[r²SCAN + spin-orbit coupling] RbKGa2Cl8 (R-3): valence-band spin splitting Δv = 0.00 meV, valence-band spin-splitting constant = 0.00 eV Å, energy separation of the spin-split conduction bands = 0.00 meV, SOC-induced spin-splitting parameter α (conduction band) = 0.00 eV Å
[r²SCAN + spin-orbit coupling] BaTeO3 (P21/c): valence-band spin splitting Δv = 0.00 meV, valence-band spin-splitting constant = 0.00 eV Å, energy separation of the spin-split conduction bands = 0.00 meV, SOC-induced spin-splitting parameter α (conduction band) = 0.00 eV Å
[r²SCAN + spin-orbit coupling] RbVO2(SO4) (P212121): valence-band spin splitting Δv = 0.00 meV, energy separation of the spin-split conduction bands = 0.00 meV
[r²SCAN + spin-orbit coupling] CsScV2O7 (C2): valence-band spin splitting Δv = 0.00 meV, energy separation of the spin-split conduction bands = 0.00 meV
[r²SCAN + spin-orbit coupling] Sr2BiV3O11 (P-1): valence-band spin splitting Δv = 0.00 meV, valence-band spin-splitting constant = 0.00 eV Å, energy separation of the spin-split conduction bands = 0.00 meV, SOC-induced spin-splitting parameter α (conduction band) = 0.00 eV Å
[r²SCAN + spin-orbit coupling] Ag2PtI6 (P-31m): valence-band spin splitting Δv = 0.00 meV, valence-band spin-splitting constant = 0.00 eV Å, energy separation of the spin-split conduction bands = 0.00 meV, SOC-induced spin-splitting parameter α (conduction band) = 0.00 eV Å
[r²SCAN + spin-orbit coupling] Tl2CdGeTe4 (I-42m): valence-band spin splitting Δv = 0.00 meV, valence-band spin-splitting constant = 0.06 eV Å, energy separation of the spin-split conduction bands = 6 meV
[r²SCAN + spin-orbit coupling] InTiTaO6 (P-31c): valence-band spin splitting Δv = 0.00 meV, valence-band spin-splitting constant = 0.00 eV Å, energy separation of the spin-split conduction bands = 0.00 meV, SOC-induced spin-splitting parameter α (conduction band) = 0.00 eV Å
[r²SCAN + spin-orbit coupling] MgGaAlO4 (Imma): valence-band spin splitting Δv = 0.00 meV, valence-band spin-splitting constant = 0.00 eV Å, energy separation of the spin-split conduction bands = 0.00 meV, SOC-induced spin-splitting parameter α (conduction band) = 0.00 eV Å
[r²SCAN + spin-orbit coupling] CsGaO2 (Cmce): valence-band spin splitting Δv = 0.00 meV, valence-band spin-splitting constant = 0.00 eV Å, energy separation of the spin-split conduction bands = 0.00 meV, SOC-induced spin-splitting parameter α (conduction band) = 0.00 eV Å
[r²SCAN + spin-orbit coupling] CeZrGe2O8 (I-4m2): valence-band spin splitting Δv = 0.00 meV, energy separation of the spin-split conduction bands = 20 meV
[r²SCAN + spin-orbit coupling] Rb2K5Au3O2 (I4/mmm): valence-band spin splitting Δv = 0.00 meV, valence-band spin-splitting constant = 0.00 eV Å, energy separation of the spin-split conduction bands = 0.00 meV, SOC-induced spin-splitting parameter α (conduction band) = 0.00 eV Å
[r²SCAN + spin-orbit coupling] Bi3AsO7 (C2221): valence-band spin splitting Δv = 2 meV, energy separation of the spin-split conduction bands = 5 meV, SOC-induced spin-splitting parameter α (conduction band) = 0.20 eV Å
[r²SCAN + spin-orbit coupling] Ba2CePtO6 (Fm-3m): valence-band spin splitting Δv = 0.00 meV, valence-band spin-splitting constant = 0.00 eV Å, energy separation of the spin-split conduction bands = 0.00 meV, SOC-induced spin-splitting parameter α (conduction band) = 0.00 eV Å
[r²SCAN + spin-orbit coupling] C20H26Cl4F2N8P4 (P-1): valence-band spin splitting Δv = 0.00 meV, valence-band spin-splitting constant = 0.00 eV Å, energy separation of the spin-split conduction bands = 0.00 meV, SOC-induced spin-splitting parameter α (conduction band) = 0.00 eV Å
[r²SCAN + spin-orbit coupling] Ba3Pb(SO4)4 (Pm): valence-band spin splitting Δv = 0.00 meV, energy separation of the spin-split conduction bands = 37 meV, SOC-induced spin-splitting parameter α (conduction band) = 0.19 eV Å